First-principles data

Task: estimate the r²SCAN molecular dynamics result for a recoiling O atom in InGaZnO4 (layered, Ga/Zn-ordered structure, axes b < a < c, bonded to 2 Ga and 2 Zn, 182-atom cell at 0 K, kicked along [0.73 1 0.09], 38° from pointing at a bonded neighbour, on a line that passes 0.5 Å from the O atom 3.2 Å ahead, one trajectory after a recoil of 15.7 eV) (remark: may be off, as a trajectory didn't conserve energy well).
Answer: time of maximum potential energy 99.5 fs, PKA displacement at the potential energy maximum 3.83 Å, d_min(Ga–Ga) reached in the cell 2.97 Å, minimum Ga–In pair separation r_min attained in the simulation box 3.30 Å, minimum Ga–O pair separation r_min attained in the simulation box 1.41 Å and minimum Ga–Zn pair separation r_min attained in the simulation box 2.56 Å

Q: What does r²SCAN molecular dynamics give for a primary N recoil in disilicon dinitride oxide (Si2N2O) (single 20.6 eV recoil event, 200-atom sinoite supercell with a > b > c at 0 K, struck atom 3-fold coordinated by Si, momentum along [-0.82 0.89 1], at 38° to the direction of a bonded atom, initial line of flight passing 1.0 Å from the O atom 2.5 Å ahead)?
A: The time of maximum potential energy is 48.0 fs, the PKA displacement at the potential energy maximum is 3.08 Å, the d_min(N–N) reached in the cell is 1.42 Å, the minimum N–O pair separation r_min attained in the simulation box is 1.91 Å, the minimum N–Si pair separation r_min attained in the simulation box is 1.32 Å and the d_min(O–O) reached in the cell is 2.79 Å.

Q: What does r²SCAN molecular dynamics give for a primary Ga recoil in gallium monophosphide (GaP) (F-43m, cubic) (individual trajectory, 144-atom cell, T = 0 K, struck atom bound to 4 P atoms and given 14.3 eV of kinetic energy, directed about 3° from [111] and 3° from the direction of a bonding partner, P atom 2.4 Å forward along the recoil axis at a lateral offset of 0.1 Å)?
A: The time of maximum potential energy is 141.5 fs, the PKA displacement at the potential energy maximum is 2.00 Å, the d_min(Ga–Ga) reached in the cell is 2.23 Å, the minimum Ga–P pair separation r_min attained in the simulation box is 1.72 Å and the d_min(P–P) reached in the cell is 1.89 Å.